MgMnO3 (Cmcm) by r²SCAN (remark: not the ground state; doubtful) → average electron effective mass 2.18 m_e
CH7P7O4 (Pc) by r2SCAN+D3(BJ) → average electron effective mass 2.52 m_e
Bi3NbO7 (C2221) by TM → average electron effective mass 0.60 m_e
RuO4 (C2/c) by BEEF-vdW → average electron effective mass 2.93 m_e
cubic MgO2 by r2SCAN+D4 → average electron effective mass 2.01 m_e
ScBiCu2Se4 (Amm2) by r²SCAN → average electron effective mass 0.36 m_e
cubic perovskite TiBaO3, -0.8% biaxial strain in the (001) plane by r²SCAN → average electron effective mass 0.63 m_e; vs experiment: unstrained TiBaO3 (phase not stated): electron mass = 10 m_e (smallest effective mass, slightly oxygen-deficient)
InScO3 (Pmn2_1) by HSE → average electron effective mass 0.36 m_e
AlAsO4 (P1) by MGGAC → average electron effective mass 0.71 m_e
Mn2CaRb2Te4 (C2/m) by GGA-PBEsol → average electron effective mass 3.49 m_e
LuSr2SbO6 (C2/m) by AM05 → average electron effective mass 0.37 m_e
Bi2CuAgO2Se2 (P-4m2) by HSE → average electron effective mass 0.20 m_e
Ga2F3 (C2/m) by AM05 → average electron effective mass 0.73 m_e
ScO2 (C2/m), +2.4% biaxial strain in the (001) plane by HSE12 → average electron effective mass 1.48 m_e
Re2HfS3Se2Te (Cm), -0.8% biaxial strain in the (001) plane by rev-vdW-DF2 (remark: doubtful) → average electron effective mass 1.39 m_e
BiGa2Ir4Nb4Sb (I-4), +4.5% shear strain between [110] and [001] by r²SCAN (remark: doubtful) → average electron effective mass 0.28 m_e